Simulation summary

At the transition-state theory on optB88-vdW//r²SCAN+rVV10 level, the reaction HfCl4 → HfCl3* + Cl* at a full inhibitor layer of aniline (bound by aniline → C6H6N* + ½ H2; 4.3 per nm²), less one molecule per cell, on NiAl(110) (clean surface) (supercell area 0.92 nm², p_gas = 10 Pa) (remark: not checked against measurements; from a constrained structure, not a true saddle; the product can fall back, so it assumes a further step that takes 1 s; the top may be a constrained point on the way into the layer; with estimated vibrations) shows a lg(r_net / s⁻¹) per site, competing pathways excluded, T = 150 °C of -6.6, a lg(r_net / s⁻¹) per site, competing pathways excluded, T = 250 °C of -7.7 and a lg(r_net / s⁻¹) per site, competing pathways excluded, T = 350 °C of -8.5.
According to r²SCAN ΔSCF, an O atom (bonded to 3 Hf at 2.08 to 2.12 Å; 3.1 Å from the defect's centre; 4.3 Å into the monoclinic HfO2(010) from the electrode's outer plane) at N on O's site (4.3 Å into the monoclinic HfO2(010) from the electrode's outer plane) in a stack of monoclinic HfO2(010) between TiN(001) electrodes (remark: atoms' shifts narrowly missed their lab check; one small model of the interface; the stack has a lower, rebuilt form; includes a wider rearrangement of the stack) has an O 1s chemical shift relative to the same atom in the absence of the defect of 0.62 eV.
According to LAK on r²SCAN geometries, a Zn atom (bonded to 5 O at 1.91 to 2.49 Å) in a-InGaZnO4 (cooling rate 3 K/ps) (quenched structure 5, no defects) (remark: such values missed their lab check; a learned potential made the glass) has a C_Q(⁶⁷Zn) of 24.8 MHz.
At the HSE06 level, an interstitial C atom (C_i) in wurtzite aluminium nitride (net spin moment: 2 μB for charge 0, 1 μB for charge -1, metastable defect configuration for charge 0) (remark: the spin is unsure; such energies were too low in their lab check) shows a vertical emission energy for radiative electron capture at charge state 0 of 0.83 eV, a vertical excitation energy from the defect level to the CBM, initial charge state -1 of 3.06 eV, a vertical PL energy, valence band hole captured by the defect at q = -1 of 2.53 eV and a vertical optical transition energy for hole ionization at q = 0 of 4.76 eV.
At the r²SCAN+rVV10 level, Ti_6 cluster on the clean TiC(100) surface (most stable flat-lying geometry) shows a shortest Ti-Ti bond length in the cluster of 2.57 angstrom, a shortest distance to a surface C atom of 2.07 angstrom, a net atomic charge summed over the cluster, Bader method of 4.30 e, a total Hirshfeld spin moment of the cluster of 3.2 μB and a cluster–substrate binding energy excluding the relaxation of the detached cluster (positive = bound) of 15.66 eV.
According to r2SCAN, the interface formed by joining the bcc molybdenum (110) and C40 TaSi2 (0001) surfaces (from bottom to top, interface supercell of 11:4 surface cells, strain no more than 2.2%, close-packed rows 11° off those of the crystal before) (remark: this method missed its lab check; an idealized interface) has a work of adhesion between the lower Mo and the upper TaSi2 of 4.41 J/m2.
At the G₀W₀@r²SCAN + r²SCAN relaxation energies level, a Sn-on-Al substitution (Sn_Al) in monoclinic ScAl7N8 [Cm] (atomically ordered alloy, substitution at the 2a Wyckoff site, 4 neighbouring N atoms, average site–N distance 1.91 Å) (remark: a charge may not be stable; the host's gap may be too narrow; not converged with the cell's size; not checked against measurements) shows an E(+/0) - E_VBM of 4.46 eV, an E(0/−) - E_VBM of 4.36 eV and an E(−/2−) - E_VBM of 5.58 eV.
According to HSE06 + Boltzmann transport with a constant relaxation time, MoPt [Pmma] (r2SCAN structure, axes b < a < c) (remark: the same calculation in r2SCAN missed its lab check on Hall coefficients for a constant mean free path; so anisotropic that a polycrystal's value can lie far from the mean) has an ordinary Hall coefficient for B ∥ a and ωcτ ≪ 1 at 295 K (RH < 0 for electrons) of 2.76 ×10⁻¹⁰ m³/C, a low-field Hall coefficient R0 for H ∥ b at T = 295 K of 5.29 ×10⁻¹⁰ m³/C, a low-field ordinary Hall coefficient RH at 295 K for B ∥ c of 1.19 ×10⁻¹⁰ m³/C and a direction-averaged ordinary low-field Hall coefficient RH at 295 K (negative for electrons) of 3.08 ×10⁻¹⁰ m³/C.